DFT results

Calculations on In1 Ni1 Th1 in P-62m, hexagonal with r2SCAN yield a net magnetic moment of 0.00 μB per atom.